First-principles data

rutile cobalt dioxide, (210) surface plane | r2SCAN | E_surf 1.53 J/m²
AlZn2Cu6 in Cmmm | r2SCAN | magnetization M 0.00 μB per atom
Pd4Mg4LiGeSb3 in R3m | r2SCAN+rVV10 | computed band gap 0.00 eV
AlRuCoTi in F-43m | r2SCAN | volume per atom 12.9 A^3/atom
TiAgLiO3 in C2/m | HSE06 | high-frequency dielectric constant ε_∞ 5.25 | lowest optical phonon frequency at Γ 30 cm⁻¹ | ω_max(Γ) with LO–TO splitting 760 cm⁻¹
BVO in Pbcn | r2SCAN+U | G-modulus 37 GPa | Young modulus 97 GPa
BiSnCs in P3m1 | r2SCAN+rVV10 | magnetization M 0.00 μB per atom
silicon carbide in P-3m1 | r2SCAN | G-modulus 191 GPa | Young modulus 443 GPa; vs lab value: SiC (phase not stated): shear modulus 200 GPa (ceramic), Young's modulus 430 GPa
GaGe6As in I-42m | HSE06 | computed band gap 0.58 eV
Al4Ga4Fe17V7 in I4/mmm, double counting: fixed, bands: r2scan, kelvin: 600 | r2SCAN+DMFT at 600 K with a fixed double counting | change in resistivity ρ on lowering the assumed scattering rate from Γ to Γ/10 26 % | κ_e(600 K) from paramagnetic DMFT 1.6 W m⁻¹ K⁻¹
CsGeSb in Pnma | HSE06 | computed direct gap E_g^dir 2.28 eV | computed E_g^SOC 2.26 eV
MnLi2Si2O6 in Fdd2 | r2SCAN+U | max. atomic moment 4.04 μ_B | saturation magnetization 0.00 T | energy by which FM order is favored over the best competing order -3 meV per magnetic atom
PtHo2 in Pnma | r2SCAN | volume per atom 24.2 A^3/atom
Nb3Zr in Fm-3m, (210) surface plane | r2SCAN | E_vac − E_F 3.79 eV
bismuth iron garnet in R3c | r2SCAN+U | magnetization M 0.00 μB per atom
FeYSr2O6 in P21/c | r2SCAN+U | formation enthalpy -2.71 eV/atom
Ge2IrReS2 in Pm | r2SCAN+rVV10 | volume per atom 16.2 A^3/atom
Ta2CrZn2O8 in P-1 | r2SCAN+U (remark: without scattering by spins) | lattice thermal conductivity along the a axis at 300 K from the Boltzmann transport equation with r2SCAN+U 4.78 W m⁻¹ K⁻¹ | b-axis κ_L at 300 K from the phonon BTE with r2SCAN+U 3.52 W m⁻¹ K⁻¹ | lattice thermal conductivity along the c axis at 300 K (BTE, r2SCAN+U) 2.94 W m⁻¹ K⁻¹ | r2SCAN+U Boltzmann-transport lattice thermal conductivity κ_l along the highest-κ direction at 300 K 4.92 W m⁻¹ K⁻¹ | r2SCAN+U BTE mean phonon thermal conductivity at 300 K neglecting phonon-isotope scattering 3.70 W m⁻¹ K⁻¹
SnGa3LiP4 in P63mc, (11-22) surface plane | r2SCAN+rVV10 (remark: may be polar) | E_surf 1.10 J/m²
Re2CoGaGe4 in P-4n2 | r2SCAN | crystal density 10.91 g/cc | energy relative to competing phases 133 meV atom⁻¹ | cohesive energy of the solid 4.65 eV/atom
BeGeN2 in Pna21 | HSE06 | formation enthalpy -0.69 eV/atom
Ba2BiCdO6 in Fm-3m | r2SCAN | rms electron velocity at the Fermi level 3.70 10⁵ m/s | a-axis plasma energy ħω_p 2.71 eV | intraband plasma frequency for b-axis polarisation 2.71 eV | c-axis plasma frequency 2.71 eV
Sc3Ir4Al in P4/mmm | PBEsol | magnetization M 0.00 μB per atom
Sn2In3Cd in P4/mmm, start: r²SCAN | G₀W₀@r2SCAN | τ_e at 2 eV (G₀W₀) 11.1 fs | single-shot GW inelastic MFP of excited electrons at 2 eV 13.5 nm | inelastic lifetime τ of 2 eV holes in the G0W0 approximation 10.1 fs | hot-hole inelastic mean free path λ_h at 2 eV from one-shot GW 11.0 nm | single-shot GW inelastic MFP of excited electrons at 5 eV 2.7 nm
TlRbCsAsTe3 in P213 | HSE06 | computed band gap 1.94 eV
Ag2Zn2FeP3O12 in C2/c, temperature: 300 | Boltzmann equation in r2SCAN+U | mean fractional phonon linewidth ⟨Γ/ω⟩ at T = 300 K from r²SCAN+U 4.1 % | coherence fraction κ_C/κ_L at 300 K (r2SCAN+U, BTE) 44.12 %
zinc diselenite in Pbcn, (001) surface plane | r2SCAN+rVV10 | E_surf 0.42 J/m²
anti-ThCr2Si2-type BiLa2O2 | r2SCAN | formation enthalpy -2.90 eV/atom
ZnSrSbF in R-3m | r2SCAN | magnetization M 0.00 μB per atom
AlBeF5 in C2/c, temperature: 300 | Boltzmann equation in r2SCAN | direction-averaged lattice contribution to the thermal conductivity at 300 K from Boltzmann transport theory at the r2SCAN level 8.31 W m⁻¹ K⁻¹ | lowest directional κ_L at 300 K (r2SCAN) 4.60 W m⁻¹ K⁻¹ | max-to-min anisotropy ratio of the phonon thermal conductivity at 300 K from r²SCAN BTE calculations 2.50 | mean ratio of phonon line width to phonon frequency at 300 K (DFT-BTE, r2SCAN) 1.56 % | off-diagonal fraction κ_OD/κ_L at 300 K (BTE, r2SCAN) 6.27 %
cubic BaCl2 in Fm-3m | HSE06 | computed band gap 6.92 eV
SnPtO3 in R-3, temperature: 300 | Boltzmann equation in r2SCAN+rVV10 | average lattice thermal conductivity at 300 K (r2SCAN+rVV10) 23.2 W m⁻¹ K⁻¹ | mean ratio of phonon line width to phonon frequency at 300 K (DFT-BTE, r2SCAN) 0.80 % | off-diagonal fraction κ_OD/κ_L at 300 K (BTE, r2SCAN) 1.00 %